With rev-vdW-DF2, we obtain for the reaction NiCp(NO)* → Ni(Cp)* + NO* on Al/Ni-terminated NiAl(110) a Ni-N distance in the transition state (breaking bond) of 2.65 Å, a magnitude of the transition state's imaginary frequency (rigid slab) of 150 cm-1, a net Bader charge on the adsorbate in the transition state of -1.87 e and a zero-point correction to the forward barrier of -0.05 eV. Calculations on the forward step Ni(CH3CH(CH3)NCHCHNC(CH3)CH3)* → Ni* + CH3CH(CH3)NCHCHNC(CH3)CH3* on the mixed Ni/Si-terminated NiSi(111) surface with rev-vdW-DF2 (remark: the saddle has no imaginary mode on a rigid slab; the barrier may be far too high, as the path may not begin at the reactant's lowest pose) yield a Ni-N distance in the transition state (breaking bond) of 2.68 Å, a net Bader charge on the adsorbate in the transition state of -1.57 e and a zero-point correction to the forward barrier of -0.01 eV.